First-principles data

[r2SCANh] Cu16Cd7ZnSn8S32 in I-42m: net magnetization = 0.0 Bohr magnetons per atom